First-principles data

When a surface O atom (bonded to Si, and to Mo of the adsorbate; 0.1 Å above the adsorbate-free surface's top heavy atom) beside the adsorbed product of the step O-MoOCl3* + H2S → O-MoOCl2(SH)* + HCl (earlier: MoOCl4 binds at O-H and loses Cl as HCl) on α-cristobalite SiO2(101) with 4.9 single silanols per nm² (coverage 0.61 per nm²) is calculated with r2SCAN+rVV10 (remark: the product may have lower forms), the O–Si bond length is 1.65 Å and the surface–adsorbate O–Mo bond length is 1.84 Å.

When As_S in free-standing monolayer 1T-ZrS₂ is calculated with r2SCAN+rVV10+SOC (remark: one charge is never the lowest in HSE06 (negative U); such values missed their lab check), the trap level E_t − E_v (+/0) is 0.59 eV, the trap depth E_c − E_t (+/0) is 0.91 eV, the absolute (+1/0) transition level (vacuum level = 0) is -6.17 eV, the trap level E_t − E_v (0/−) is 0.55 eV, the trap depth E_c − E_t (0/−) is 0.94 eV and the absolute (0/-1) transition level (vacuum level = 0) is -6.21 eV.

We ran ωB97M(2)//PBE0-D3(BJ) on the gas-phase reaction Sr(OMe)2 → SrH(OMe) + HCHO (remark: not checked against measurements) and found that its enthalpy change of the reaction at 298 K is 244.4 kJ mol⁻¹.

When the band of the N-H stretch of weakly hydrogen-bonded NH bonded to two Si (9 modes per cell) on β-phase Si₃N₄ (0001) surface with areal densities of 6.0 NH₂/nm² and 6.0 NH/nm² (computational cell 1.5 nm² in area) is calculated with r2SCAN+rVV10 (remark: such values missed their lab check in r2SCAN+rVV10), the harmonic freq. (intensity-weighted avg.) is 3394 cm-1 and the harmonic wavenumber after deuteration (H → D) is 2479 cm-1.

We ran r2SCAN+rVV10 on Mg and Ge co-doped wurtzite GaN (25% and 25% of cation sites, respectively) (relaxed lattice parameters and positions (zero stress), one Ga₂₄Mg₁₂Ge₁₂N₄₈ SQS, no configurational averaging) and found that its ECN of Ga is 3.9, its mean bond length around Ga is 1.944 Å, its ECN of Mg is 3.9, its mean bond length around Mg is 2.043 Å, its ECN of Ge is 3.8 and its mean bond length around Ge is 1.870 Å.

We ran LAK with a full core hole on r2SCAN geometries on an O atom (neighbours Ga at 1.94 Å (which has 5 O), In at 2.16 Å (5 O), In at 2.16 Å (6 O), Ga at 2.31 Å (5 O)) in melt-quenched amorphous InGaZnO₄ (quench rate 3 K/ps) (quenched structure 1, no defects, broadening of 1 eV, energy axis shifted so the ZnO peak matches experiment) (remark: such values missed their lab check; a learned potential made the glass) and found that its X-ray absorption onset E_onset at the O K edge (0.25 Mb criterion) is 531.91 eV, its O K-edge XAS centroid (528–548 eV) is 538.72 eV, its 1st peak energy in O K-XANES (of 3 peaks) is 534.4 eV, its energy of the 2nd of 3 peaks in the O K-edge XANES is 539.3 eV and its energy of the 3rd of 3 peaks in the O K-edge XAS spectrum is 546.0 eV.

When the point defect Co_In in bixbyite diindium trioxide (Ia3̄, no. 206) (charge 0, spin 2, on the In site with 6 O at a mean 2.18 Å, about S6 symmetry, nucleus: In with 6 O at 2.13 to 2.23 Å, 3.31 Å from the atom with the most spin, mean of 6 alike) is calculated with PBEsol on HSE06 geometries (remark: the isotropic part lacks core polarization), the Fermi contact hyperfine parameter a of ¹¹⁵In is -2.09 MHz and the anisotropic ¹¹⁵In hyperfine interaction constant b (A∥ = a + 2b) is 0.77 MHz.

We ran r2SCAN+rVV10 on the tetragonal polymorph of HfO₂ (P42/nmc) with 3.12% of its cation sites taken by Al and 3.12% by Ta (relaxed lattice parameters and positions (zero stress), one Hf₃₀AlTaO₆₄ SQS, no configurational averaging) (remark: the tetragonal cell is distorted, and is tetragonal only on average) and found that its ECN of Al is 4.0, its mean bond length around Al is 1.814 Å, its ECN of Hf is 6.4, its mean bond length around Hf is 2.122 Å, its ECN of Ta is 5.4 and its mean bond length around Ta is 1.976 Å.

When Rh on Hf's site in monoclinic HfO2 (P21/c) (net spin 1 μB at charge -2 and 0 μB at charge -3, in a metastable form at charge -3) is calculated with HISS (remark: a lower electronic state was found; one vibration describes it poorly; the host also self-traps holes; such barriers missed their lab check, and real ones can be far lower), the nonradiative hole capture barrier in the Marcus approximation, charge state -3 before capture is 1.73 eV.

When the reaction 2 Ru(dmbd)(CO)3(g) + 3/2 Si2H6(g) → Ru2Si3(s) + 6 C2H2(g) + 6 CO(g) + 17/2 H2(g) (dmbd: 2,3-dimethylbutadiene) is calculated with RPBE//rev-vdW-DF2 (remark: this method missed its lab check, putting depositions too far uphill), the reaction energy without zero-point or thermal corrections is 15.98 eV, the reaction free energy at 200 °C with each gas at 1 bar is 3.03 eV, the reaction free energy at 300 °C with each gas at 1 bar is 0.72 eV and the reaction free energy at 400 °C with each gas at 1 bar is -1.59 eV.

When an O atom (bonded to 2 Ga and 1 Zn; 3.22 Å from the defect) at interstitial H (charge +1; as a hydroxyl; nearest metals Ga at 2.4 Å, In at 2.6 Å, In at 2.6 Å, Zn at 2.7 Å and Zn at 2.9 Å) in In-Ga-Zn oxide (amorphous, 1:3:6 metal atomic ratio) is calculated with HSE06 on r2SCAN geometries (remark: such values missed their lab check; a learned potential made the glass), the C_Q (e²qQ/h) of ¹⁷O is 5.24 MHz.

When a Zn atom (bonded to 4 O; 3.07 Å from the defect) at an O vacancy holding one H (charge -1; as H on metal; the missing O was bonded to 3 In and 1 Zn; nearest metals In at 1.7 Å, Zn at 2.0 Å, Zn at 2.2 Å, Zn at 2.7 Å and Zn at 3.0 Å) in a-In-Zn-O (cation ratio In:Zn = 1:3) is calculated with r2SCAN meta-GGA (remark: such values missed their lab check; a learned potential made the glass; it may ionize in a larger cell; metals trap two of the electrons, and in HSE06 such forms are almost never as stable as charge +1), the nuclear quadrupole coupling constant C_Q of ⁶⁷Zn is 12.1 MHz and the EFG asymmetry parameter η is 0.44.

We ran r2SCAN meta-GGA on the point defect P_O in α-aluminum(III) oxide (R3̄c, no. 167) (total magnetization (μB): 0 for q = +5, 1 for q = +4) (remark: it has rearranged away from the named sites; an unsure charge correction; this method missed its lab check) and found that its trap level E_t − E_v (5+/4+) is 1.38 eV and its trap depth E_c − E_t (5+/4+) is 5.77 eV.

We ran r2SCAN+rVV10 on the reaction SiH3CH3(g) → SiH2CH3* + H* (dissociative adsorption) at neighbouring atoms of two dimers in one row (bare Si and bare Si) on clean Si(001)-2×1 (2.36 nm² cell) (remark: a state with two lone dangling bonds may have a lower, spin-polarized form) and found that its zero-point correction to ΔE_rxn, from the separated reactants to the product is 0.04 eV.

We ran PBE0-D3(BJ)/SMD//B3LYP-D4 on the aqueous cleavage of the Si-O bond of Si(CH3)-O at a corner of the cage Si4O6, whose other corners bear H (a cluster model of a low-k organosilicate) by water (helped by H3PO4) (3 further explicit waters, etchant at 1 mol/L, an alternative to the lowest path found, associative path) (remark: this method missed its lab check) and found that its Gibbs free energy of activation ΔG‡ at 25 °C for the greatest climb from the reactants or any previously reached minimum is 73.1 kJ mol⁻¹.

We ran transition-state theory on ωB97M-V//PBE0-D3(BJ) on the gas-phase reaction InH3 → InH + H2 (remark: not checked against measurements) and found that its log10 of the high-pressure-limit rate constant in s⁻¹ at 200 °C is -11.7, its log10 of the high-pressure-limit rate constant in s⁻¹ at 300 °C is -7.2 and its log10 of the high-pressure-limit rate constant in s⁻¹ at 400 °C is -4.0.

We ran HSE06 hybrid DFT on the O_C–Hᵢ center in 4H-carborundum (energetically preferred configuration in each charge state) (remark: not checked against measurements) and found that its relaxation volume (charge state -1, electron reservoir at the VBM) is 4.8 Å3, its V_rel (q = -1, E_F = CBM) is 4.5 Å3, its strain derivative of the defect formation energy, dE_f/dε, for biaxial tension in the (001) plane, q = -1, E_F at the VBM is 43 meV/%, its rate of change of the formation energy with uniaxial-stress tensile strain along [100], q = -1, Fermi energy at the valence band edge, lowest value over orientations is -28 meV/% and its max ∂E_form/∂ε for [100] uniaxial stress, tension positive, maximum taken over orientations, charge state q = -1, ε_F = VBM is 104 meV/%.

When the reaction RuO4 → RuO3* + O* at a full inhibitor layer of CF3COOH (bound by CF3COOH → C2O2F3* + ½ H2; 6.3 per nm²) on Ru (0001), bare (supercell area 1.57 nm², p_gas = 10 Pa) is calculated with transition-state theory on r2SCAN+rVV10 (remark: not checked against measurements; from a constrained structure, not a true saddle; the inhibitors move aside, over an unknown barrier; the rate leaves out the wait in a deeper state, so may be far too fast; the top may be a constrained point on the way into the layer; with estimated vibrations), the Arrhenius activation energy of the reaction from the adsorbed state at 250 °C is 2.61 eV, the log10(ν / s⁻¹) of the reaction out of the adsorbed state at 250 °C is 12.1, the log k (base 10, k in s⁻¹) for the surface reaction from the adsorbed state at 250 °C is -13.1, the log k_b (base 10, backward reaction, s⁻¹) at 250 °C is -38.7 and the log10 of the reactive sticking coefficient at 250 °C is -26.7.

When polar orthorhombic (Pca21) ZrO₂ with La on 6.25% of the cation sites and compensating vacancies on 1.56% of the O sites, with the dopants filling adjacent cation planes in turn, normal to the polar phase's b axis (Zr₃₀La₂O₆₃ periodic cell, no epitaxial constraint, relaxed lattice) is calculated with HSE06 hybrid DFT (remark: not checked against measurements), the Hill bulk modulus, B_H is 189 GPa and the Hill shear modulus, G_H is 96 GPa.

When the dissociation of adsorbed (CH₃)₃CNH₂ into adsorbed CH₃C(CH₂)(CH₃)NH₂ and H on Mo(110) is calculated with harmonic transition-state theory on rev-vdW-DF2 (remark: this method missed its lab check on barriers), the 200 °C forward rate constant, log10(k/s⁻¹) is 6.9, the 300 °C forward rate constant, log10(k/s⁻¹) is 7.8, the 400 °C forward rate constant, log10(k/s⁻¹) is 8.5, the log10 of the reverse rate coefficient in s⁻¹ per surface site at 300 °C, for unit coverages of the reacting species is 2.7 and the log10 of the reaction probability per incident gas molecule at 300 °C is 0.0.

When Sn in place of one Ta atom 4.6 Å below the Ta(110) surface is calculated with rev-vdW-DF2, the vertical position of Sn above the clean surface's outermost atoms is -4.56 Å, the off-site relaxation distance of tin is 0.02 Å, the distance between Sn and the closest Ta atom is 2.94 Å, the Bader charge of the tin atom is -0.68 e and the maximum host-atom displacement is 0.12 Å.

When a Si atom (bonded to 3 H and N, and to O of the surface) of intact adsorbed trisilylamine on bare MgO(100) surface (surface coverage 0.71 nm⁻²) is calculated with r2SCAN on r2SCAN+rVV10 geometries (remark: at best metastable, as a reacted form is lower), the Bader effective charge of silicon in the ground state is 2.87 e, the Bader charge of Si with the core hole (hole charge included) is 2.30 e and the adsorbate Bader electron gain in the core-hole state (overstates charge transfer) is 0.30.

We ran RPBE//rev-vdW-DF2 on ring opening of adsorbed cyclo[CCHCHCHCHCH] to adsorbed CHCHCHCHCCH on the mixed N/Ti-terminated TiN(100) surface (remark: not checked against measurements) and found that its ΔE of reaction with adsorbates at infinite separation is 2.69 eV.

When the gas-phase reaction Cu(dmap)2 → CuH(dmap) + CH3N(CH3)CH2C(CH3)O (dmap: 1-dimethylamino-2-propoxide) is calculated with r2SCAN-D4//PBE0-D3(BJ) (remark: the same calculation in ωB97M-V missed its lab check on main-group barriers; the saddle lies below the separated products), the ΔH‡(298 K), single step is 133.2 kJ mol⁻¹.

We ran HSE06 on r2SCAN geometries on a Zn atom (neighbours O at 1.90, 1.92 and 1.94 Å; nearest metal In at 2.64 Å; 3.81 Å from the defect) at an O vacancy (charge +1; the missing O was bonded to 3 In and 1 Zn; nearest metals In at 2.3 Å, In at 2.4 Å, Zn at 2.5 Å, In at 2.8 Å and Ga at 3.0 Å) in In-Ga-Zn oxide (amorphous, 2:1:3 metal atomic ratio) (remark: not checked against measurements; a learned potential made the glass; the isotropic part lacks core polarization; this form is never the stable one in HSE06) and found that its a_iso(⁶⁷Zn) is 30.4 MHz, its principal value of A(⁶⁷Zn) with the smallest magnitude is 17.3 MHz, its principal ⁶⁷Zn hyperfine coupling constant of intermediate magnitude is 23.3 MHz and its ⁶⁷Zn hyperfine coupling A_zz (largest-magnitude principal value) is 50.5 MHz.

We ran PBE0-D3(BJ)//ωB97X-D3(BJ) on the gas-phase DEA channel NSi₂H₆ + e⁻ → SiH₃N + SiH₃⁻ (parent molecule: disilylaminyl radical) (remark: not checked against measurements) and found that its 0 K thermochemical threshold energy is 2.62 eV.

When an O atom (bonded to 2 In and 2 Zn; 3.30 Å from the defect) at interstitial H (charge -1; as H on metal; nearest metals In at 1.9 Å, In at 1.9 Å, Zn at 2.8 Å, Zn at 2.9 Å and In at 3.1 Å) in a-In-Zn-O (cation ratio In:Zn = 5:1) is calculated with r2SCAN meta-GGA (remark: such values missed their lab check; a learned potential made the glass; usually not the lowest form at this charge; includes a lasting rearrangement of the glass), the C_Q (e²qQ/h) of ¹⁷O is -1.73 MHz and the EFG asymmetry parameter η is 0.74.

We ran RPBE//rev-vdW-DF2 on the reaction AlH2(CH3)* → AlH2* + CH3* on Al/Ni-terminated NiAl(110) and found that its E_a from the adsorbed reactant is 1.05 eV and its transition-state energy referenced to the vapor-phase reactant is -0.55 eV.

When the aqueous cleavage of the Si-N bond of Si(NH2)2(OH)-NHSiH3 (a cluster model of silicon nitride) by HO2⁻ (keeping its O-O bond) (microsolvated by 3 extra waters, 1 mol/L etchant, associative route) is calculated with ωB97M-V/C-PCM//B3LYP-D4 (remark: this method missed its lab check), the free energy of the pre-reaction complex with respect to the isolated reactants at 25 °C is 0.3 kJ mol⁻¹, the ΔG_TS1 relative to the sum of the isolated reactants (Si–O bond making, T = 25 °C) is 55.7 kJ mol⁻¹, the relative free energy ΔG of the adduct IM1 at 25 °C (separated reactants taken as zero) is 5.3 kJ mol⁻¹, the ΔG(IM2) relative to isolated reactants (adduct, T = 25 °C) is 45.2 kJ mol⁻¹, the ΔG‡ for Si-N bond cleavage via TS3 measured from the separated reactants at 25 °C is 59.1 kJ mol⁻¹ and the Gibbs free energy of the product complex relative to the separated reactants at 25 °C is -9.2 kJ mol⁻¹.

We ran r2SCAN meta-GGA on interstitial H in amorphous In-Ga-Zn oxide (In:Ga:Zn = 2:1:1) (171-atom sample no. 3, Fermi level at the conduction band minimum, against ½H2) (remark: a learned potential made the glass; the activation energy is too high, to judge by measurements) and found that its E_f + E_m (lowest formation energy, long-range migration barrier), q = +1 is 0.00 eV.

When one Bi atom on free-standing monolayer 1H-MoS2 with three empty S columns about one ring is calculated with RPBE on r2SCAN+rVV10 geometries (remark: the same calculation in r2SCAN+rVV10 missed its lab check), the E_b at the lowest-energy site, relative to the free atom (positive = bound) is 3.40 eV, the relative energy of the permeation transition state (reference: isolated atom) is -0.39 eV, the energy of the lowest-energy site referenced to the adatom on the pristine sheet is -3.45 eV and the energy relative to an adatom on the pristine sheet at the transition state for passing through is -0.44 eV.

We ran ωB97M-V//ωB97X-D3(BJ) (ωB97X-V for some structures) on the gas-phase ligand exchange Ru(Me-amd)2(CO)2 + AlH3 → RuH(Me-amd)(CO)2 + AlH2(Me-amd) (Me-amd: N,N'-dimethylacetamidinate) (remark: not checked against measurements) and found that its ΔH of reaction at 298 K is -131.7 kJ mol⁻¹, its Gibbs free energy change for the reaction at 100 °C and 1 bar is -147.5 kJ mol⁻¹, its Gibbs free energy change for the reaction at 200 °C and 1 bar is -153.0 kJ mol⁻¹, its Gibbs free energy change for the reaction at 300 °C and 1 bar is -158.7 kJ mol⁻¹ and its Gibbs free energy change for the reaction at 400 °C and 1 bar is -164.5 kJ mol⁻¹.